Calculated properties

Formula	Space group	System	Theory	Remark	Result
amidinate adlayer of MeC(NMe)2 on CoSi(100) terminated by both Co and Si	-	1.56 nm² cell, Me-amd: N,N'-dimethylacetamidinate	r²SCAN+rVV10//rev-vdW-DF2	not checked against measurements; at best metastable in rev-vdW-DF2; a forced packing, past saturation; the slab's lower magnetic state isn't used	mean formation energy per adsorbate (4.5 per nm², against CH4(g), NH3(g) and H2(g)) 4.14 eV
NiAl	Pm-3m	V on Ni's site	RPBE	-	local magnetic moment of the V defect atom along the cell's 1.76 μB
diamond cubic Si	Fd-3m	carbon–oxygen defect pair (C_{i}–O_{i}), charge +1, spin 1/2, about Cs symmetry, nucleus: Si with 4 Si at 2.33 to 2.36 Å, 5.15 Å from the atom with the most spin, mean of 2 alike	HSE06 hybrid DFT	sensitive to the k-mesh	net spin on the atom (in its Voronoi cell) 0.016 electrons; net s spin on the atom (in its PAW sphere) 0.001 electrons; net p spin on the atom (in its PAW sphere) 0.006 electrons
gaseous WOCl4(NCMe)	-	name: (acetonitrile)tetrachlorooxotungsten	ωB97M-V//ωB97X-D3(BJ)	-	change in the cation's energy on relaxing from the neutral's geometry -0.94 eV; change in the anion's energy on relaxing from the neutral's geometry (the anion is in loosely held pieces) -0.59 eV
calcium and titanium co-doped zinc blende AlN, 12.5 at.% Ca and 12.5 at.% Ti on the cation sublattice	-	fully relaxed, single Al36Ca6Ti6N48 SQS	HSE06 on r²SCAN+rVV10 geometries	not checked against measurements	highest filled level relative to the wurtzite phase's (aligned at the anions) -0.22 eV; lowest empty level relative to the wurtzite phase's (aligned at the anions) 0.13 eV
alpha-quartz SiO2	-	arsenic–boron defect pair (As_{Si}–B_{Si}), charge -1, spin 1/2, about C1 symmetry, nucleus: O with 1 Si at 1.60 Å and 1 As at 1.89 Å, 1.89 Å from the atom with the most spin	DD-PBE0 on HSE06 geometries	this charge is never the stable one	isotropic ¹⁷O hyperfine coupling a -166 MHz; axial ¹⁷O hyperfine coupling b (A∥ = a + 2b) -37.4 MHz; quadrupole coupling eQVzz/h of ¹⁷O -6.00 MHz; net spin on the atom (in its Voronoi cell) 0.221 electrons
reaction of HF with Ge(OH)(GeH3)2(SiH3) in water to give GeH4 and GeF(OH)(GeH3)(SiH3)	-	non-ionized species at 1 mol·L⁻¹ in pure water, solvent not modeled explicitly	DLPNO-CCSD(T)/CBS//B3LYP-D4 plus ωB97M-V/SMD solvation	checked against only a few measurements; the continuum hydrates HF too weakly	Gibbs energy of reaction at 25 °C -32.7 kJ/mol
AlCl3 on the bare titanium (0001) surface	-	molecular adsorbate, areal density 0.84 nm⁻²	vdW-DF2	may include a change of the slab's magnetic state; at best metastable, as a reacted form is lower in r2SCAN+rVV10	shortest bond from adsorbate Al to surface Ti 2.54 Å
an N vacancy near the interface of Si3N4 on the polar faces of Al0.25Ga0.75N	-	5.3 Å into the amorphous Si3N4 from interface 2, the N face, (000-1), of Al0.25Ga0.75N against Si3N4, at a site bonded to 3 Si	HISS	one site in one model; a metastable level in HSE06; includes a wider rearrangement of the stack; not converged with the cell's size; the same calculation in HSE06 missed its lab check	transition level above valence band of Al0.25Ga0.75N (+3/+2) 2.45 eV
non-crystalline Ga-Zn oxide of metal composition Ga:Zn = 2:1	-	Ga atom (bonded to 4 O; 2.76 Å from the defect) at interstitial H (charge +1; as a hydroxyl; nearest metals Ga at 2.2 Å, Ga at 2.3 Å, Ga at 2.6 Å, Ga at 2.8 Å and Ga at 3.4 Å)	LAK on r²SCAN geometries	such values missed their lab check; a learned potential made the glass	quadrupole coupling C_Q of ⁷¹Ga 28.0 MHz
β-Si3N4(0001) (6.0 NH2/nm², 6.0 NH/nm²)	-	N atom (in Cl4H2NSi2; bonded to 2 H and Si; donating an H bond to N) of the adsorbed product of the step N-Si(SiCl3)Cl2* + NH3 → N-Si(SiCl3)Cl(NH2)* + HCl (earlier: Si2Cl6 binds at N-H and loses Cl as HCl; SiCl3 = trichlorosilyl), adsorption density 0.67 nm⁻²	HSE06 ΔSCF on r²SCAN+rVV10 geometries	its lab check passed, but had no case like this; the product may have lower forms	core-level N 1s binding energy (from the vacuum level of the adsorbate-free surface, calibrated to one measured line) 402.49 eV; core-level N 1s binding-energy shift (relative to the substrate's own line) 2.05 eV
clean W(110) surface	-	reaction Mo(CO)6 → Mo(CO)5* + CO* at a full inhibitor layer of pyridine (bound by pyridine → C5H4N* + ½ H2; 4.7 per nm²), less one molecule per cell,, in-plane cell area 1.48 nm²	optB88-vdW//r²SCAN+rVV10	not checked against measurements; from a constrained structure, not a true saddle; other bonds change too; the inhibitors move aside, over an unknown barrier; the top may be a constrained point on the way into the layer	transition-state energy (relative to the separated reactants) -0.31 eV; shift of the transition-state energy by the inhibitor (inhibited less uninhibited surface, each at its best site) 4.19 eV
gas-phase reaction SiCl4(NMe3) → SiCl4 + NMe3	-	-	ωB97M-V//PBE0-D3(BJ)	not checked against measurements; a ligand is only loosely held	bond dissociation enthalpy at 298 K 20.1 kJ/mol; Gibbs energy of reaction at 298 K and 1 bar -23 kJ/mol; Gibbs energy of reaction at 500 K and 1 bar -55 kJ/mol; Gibbs energy of reaction at 700 K and 1 bar -87 kJ/mol
gas-phase dissociation BCl2(NEt2) → BCl(NEt2) + Cl	-	-	r²SCAN-D4//ωB97X-D3(BJ)	not checked against measurements	bond dissociation energy at 0 K 5.02 eV
non-crystalline In-Ga oxide of metal composition In:Ga = 3:1	-	O atom (bonded to 3 In and 1 Ga at 1.85 to 2.35 Å), pristine, quenched model 1	r2SCAN meta-GGA	such values missed their lab check; a learned potential made the glass	quadrupole coupling C_Q of ¹⁷O -3.24 MHz; field-gradient asymmetry η 0.60
polar orthorhombic (Pca21) Hf0.5Zr0.5O2 with Y on 6.25% of the cation sites and compensating vacancies on 1.56% of the O sites	-	(001) film at 0% biaxial strain, one quasi-random Hf15Zr15Y2O63 cell, uniform polarization reversal with the polar and spacer layers swapping roles	r²SCAN+rVV10	-	mean travel of the anions relative to the cations 0.531 Å; effective charge of an anion over its travel -1.96 e
reaction N2* → 2 N* on Ni-terminated δ-Ni2Si(100) (axes b < a < c)	-	-	RPBE//rev-vdW-DF2	a much lower path may exist	activation barrier from the adsorbed reactant 3.07 eV; energy of the transition state relative to the gas-phase reactant 2.52 eV
amorphous Al3O3N	-	one Ar atom, at one cell's bottleneck, in a ring of 5 Al, 1 N and 4 O atoms, centred 0.71 Å from the nearest atom of the undisturbed glass, closest contact Ar to Al 2.36 Å	r²SCAN on r²SCAN+rVV10 geometries	not checked against measurements; a learned potential made the glass; bonds of the glass change; one of the path's saddles is unconfirmed, so the barrier may be too low	barrier to permeation (highest point of the easiest path through the glass, relative to the free gas) 5.65 eV; barrier to diffusion (highest point of the easiest path through the glass, relative to the lowest site) 3.40 eV
gas-phase reaction Ba(NEt2)2 → Ba(NHEt)(NEt2) + C2H4	-	-	ωB97M(2)//PBE0-D3(BJ)	not checked against measurements	reaction enthalpy at 298 K 82.2 kJ/mol
amorphous Ga-Zn oxide (Ga:Zn = 1:1)	-	Ga atom (bonded to 4 O; 3.61 Å from the defect) at an O vacancy (charge 0; the missing O was bonded to 1 Ga and 3 Zn; nearest metals Ga at 1.6 Å, Zn at 1.8 Å, Zn at 2.5 Å, Zn at 2.7 Å and Ga at 3.6 Å)	LAK on r²SCAN geometries	such values missed their lab check; a learned potential made the glass	quadrupole coupling C_Q of ⁷¹Ga 26.0 MHz
surface reaction AlH(N(CH3)3)(ads) → Al(N(CH3)3)(ads) + H(ads) on Rh(111)	-	-	RPBE//rev-vdW-DF2	-	activation barrier from the adsorbed reactant 0.05 eV
wet-chemical oxidation of SiGe by aqueous peracetic acid as modeled at the Ge-H bond of the Ge(SiH3)3-H cluster	-	microsolvated by 3 additional waters, 1 mol/L etchant, concerted oxidation	LC-ωPBE-D3(BJ)/SMD//B3LYP-D4	this method missed its lab check; the change with temperature is unreliable; B3LYP-D4 and ωB97M-V disagree, so the saddle may be misplaced; ωB97M-V's barriers for Ge and SiGe are far above those from measured etch rates	log10 of the Eyring rate per bond in s⁻¹ (80 °C, 1 mol/L of etchant) -10.0
ion-pair production in the gas phase (e + ZrOBr2 → ZrBr2⁺ + O⁻ + e)	-	-	B2GP-PLYP-D3(BJ)//ωB97X-D3(BJ)	not checked against measurements	thermochemical threshold energy at 0 K 13.46 eV
SiH4* + Cl* -> SiH3* + HCl* step on the Si-terminated TaSi2(10-12) slab	-	-	harmonic transition-state theory on RPBE//rev-vdW-DF2	only an estimate, as no saddle converged	log10 of the forward rate constant in s⁻¹ (200 °C, per site at unit coverages) -1.7; log10 of the forward rate constant in s⁻¹ (300 °C, per site at unit coverages) 1.1; log10 of the forward rate constant in s⁻¹ (400 °C, per site at unit coverages) 3.0; log10 of the backward rate constant in s⁻¹ (300 °C, per site at unit coverages) 5.6
one N2 molecule on free-standing monolayer h-BN with a ten-atom hole (two fused rings) whose 8 rim atoms each carry one H	-	the relaxed defect's two sides differ, and one is called the upper	transition-state theory on rev-vdW-DF2 on r²SCAN+rVV10 geometries	not checked against measurements; rough, by a factor of ten or more; no tunnelling	log10 of the rate of crossing the barrier through the sheet in s⁻¹ (per opening, from the gas at 1 bar, 25 °C) 3.2; log10 of the rate of crossing the barrier through the sheet in s⁻¹ (per opening, from the gas at 1 bar, 400 °C) 5.2
N_Zr defect 4.6 Å beneath the Si-terminated (021) surface of ZrSi2	-	axes c < a < b, N relaxes off the site	RPBE on rescaled rev-vdW-DF2 geometries	the same calculation in rev-vdW-DF2 missed its lab check on pure metals	substitution energy (N taken from gaseous NH3 minus 3/2 H2, Zr returned to solid Zr) 4.77 eV
pyridine adsorbed on fluorinated monoclinic ZrO2(-111), with 18.0 F per nm²	-	molecular adsorbate, areal density 0.75 nm⁻²	r²SCAN+rVV10	the surface is metastable, as it has a lower form; a bond of the surface opens	net Bader charge on the adsorbate 0.16 e; vacuum level shift on adsorption -1.11 eV
oxygen-transfer redox reaction MoO2Cl2(g) + CO(g) → MoOCl2(g) + CO2(g)	-	-	PW6B95-D3(BJ)//ωB97X-D3(BJ)	the same calculation in ωB97M-V missed its lab check on activation energies	activation enthalpy at 298 K (from separated reactants, singlet path) 114.3 kJ/mol
gas-phase dissociation Hacac⁻ → CH3C(O)CHC(CH2)OH + H⁻	-	parent molecule: acetylacetone (enol)	ωB97M-V//ωB97X-D3(BJ)	not checked against measurements; more diffuse functions might bind the anion more; the ion is at best metastable; a dipole-bound anion wouldn't show in this basis	dissociation energy at 0 K 2.94 eV
the reaction Me-amd* + N2H4* → HMe-amd* + NH2NH* on Ir(111)	-	HMe-amd: N,N'-dimethylacetamidine, Me-amd: N,N'-dimethylacetamidinate	RPBE//rev-vdW-DF2	not checked against measurements	reaction energy (each species adsorbed separately) 0.21 eV
free-standing Hf0.5Zr0.5O2 slab (parent phase: antipolar orthorhombic Pbca, orientation: (001), cation layers: 4)	-	indexing cell: 10.0 × 5.2 × 5.1 Å, cation order: alternating Hf/Zr planes, adsorbates: none	one-shot HSE06 on r²SCAN+rVV10 orbitals and geometries	this method missed its lab check; the k-mesh can miss a band edge	ionisation energy (from the bulk band edge, mean of both faces) 8.18 eV
gas-phase dissociative electron attachment e⁻ + YMeCl2 → YCl2 + CH3⁻	-	-	B2GP-PLYP-D3(BJ)//ωB97X-D3(BJ)	not checked against measurements	thermochemical threshold energy at 0 K 2.83 eV